HSE06 predicts that a magnesium–vacancy defect pair (Mg_Ga–V_P) in Ga1 P1 (ground-state structure at each charge state q) (remark: not checked against measurements) has a (1−/2−) CTL above the VBM of 1.62 eV, a ∂(ε(-1/-2) − E_VBM)/∂P of -17 meV/GPa and a pressure coefficient of the (-1/-2) transition level relative to the conduction band, as depth below the CBM of -4 meV/GPa.
RPBE//rev-vdW-DF2 predicts that the reaction Al(N(CH3)2)2* + CuI* → Al(N(CH3)2)2I* + Cu* on Al/Cu-terminated η2-CuAl(001) (axes b < c < a) has an activation energy E_a (reference: reactants adsorbed separately) of 0.85 eV.
optB88-vdW//rev-vdW-DF2 gives AlHBr2 adsorbed on Al-terminated D023-ZrAl3(110) (remark: the same calculation in rev-vdW-DF2 missed its lab check) an energy of adsorption (negative = exothermic) of -2.28 eV and a reaction energy of formation from solid aluminum, gaseous HBr and gaseous H2 of -4.16 eV.
LDA on rescaled PBEsol geometries predicts that the open step along [11-2] on the (111) surface of Pt (space group Fm-3m) (unreconstructed, one layer high, from the vicinal (243) surface with terraces 8.3 Å wide) (remark: such dipoles came out smaller than the few measured ones) has a dipole moment per step-edge period μ_step (positive for a work function decrease) of 0.191 D.
HSE06 on r2SCAN geometries gives an O atom (bonded to 1 In, 1 Ga and 1 Zn at 1.84 to 2.06 Å) in a-InGaZnO (In:Ga:Zn = 2:3:1) (quenched structure 4, no defects) (remark: such values missed their lab check; a learned potential made the glass) an oxygen-17 quadrupolar coupling C_Q of 5.84 MHz.
r²SCAN gives a Ga atom (bonded to 4 O; 2.67 Å from the defect) at an O vacancy (charge +2; the missing O was bonded to 2 Ga and 1 Zn; nearest metals Zn at 2.2 Å, Ga at 2.7 Å, Ga at 3.3 Å, Ga at 3.5 Å and Zn at 3.5 Å) in amorphous Ga-Zn-O with Ga:Zn = 2:1 (remark: not checked against measurements; a learned potential made the glass; without the cell's charged background, about 0.2 eV higher per unit of positive charge; with the core hole its sign may differ) a Ga 1s BE shift (initial state only) vs. mean Ga BE of the defect-free film of -0.09 eV and a change in the atom's initial-state Ga 1s binding energy on introducing the defect of -0.02 eV.
RPBE on r2SCAN geometries predicts that dissolved Ir in OsAl (space group Pm-3m) (rich limits set by the pure elements or spontaneous vacancies, ignoring other compounds) (remark: the same calculation in r2SCAN missed its lab check; this route is in doubt) has an Os-rich equilibrium activation enthalpy of diffusion via V_Os, with its most stable site as the zero of energy of 4.01 eV, a Q (V_Al mechanism, equilibrium, Os-rich, from the most stable site) of 7.76 eV, a Q (V_Os mechanism, equilibrium, Al-rich, from the most stable site) of 3.28 eV and an Al-rich equilibrium activation enthalpy of diffusion via V_Al, with its most stable site as the zero of energy of 9.93 eV.
r2SCAN molecular dynamics gives the recoil ejection of HfF from the surface of amorphous HfO2 with 6.7 OH per nm², then modified (OH replaced by F: 1.7 per nm²) (kick along the outward normal to the group HfF as a whole, which has 5 Hf-O bonds to the surface and whose Hf lies 3.22 Å below the highest atom, 1.19 nm² cell at 0 K) (remark: not checked against measurements; a learned potential made the glass) an estimated final outward KE of escaped HfFO(OH) following a recoil of 27.98 eV of 10.73 eV.